Simulation summary

crystal	symmetry	system	functional	remark	result
La8As5P	I-4	-	DFT-r2SCAN	-	enthalpy of formation -1.54 eV atom⁻¹
KCrOsO6	P312	-	DFT-HSE06	not the ground state	magnetization M 0.33 μB/atom
tetragonal BaMg₂PtAu	I4mm	(100) facet, slab thickness = 4.4 Å	DFT-r2SCAN	doubtful	N(E) within ~0.2 eV of EF 0.629 states/eV per atom
cubic manganese diantimonide	Pa-3	-	DFT-r2SCAN	without LO-TO splitting	highest Γ-point phonon frequency 214 cm^-1
Ga6P4SbAs	C222	neutral P-on-Ga antisite (next to 4 P), 48-atom cell	DFT-HSE06	-	calculated widest DOS gap near the Fermi level EF 0.606 eV; calculated gap between the highest occupied and lowest unoccupied levels 0.606 eV
trigonal TaMoAs₂	P-3m1	Nb dopant on a Mo site (NbMo), 1-in-9 replacement	DFT-HSE06	-	N(E) within ~0.4 eV of EF 0.339 states/eV per atom
orthorhombic CoNi₃	Imm2	(100) facet, slab thickness = 6.1 Å	DFT-r2SCAN	-	E_vac − EF 4.36 eV
monoclinic ordered SnPtS₀.₅Se₃.₅	Cm	atomically thin sheet, number of layers: 1	r2SCAN+rVV10	-	mean nearest-neighbor separation 2.510 Å; height difference Δz between the highest and lowest atoms 3.026 Å; unit-cell edge length a 7.470 Å; b-axis length 12.91 Å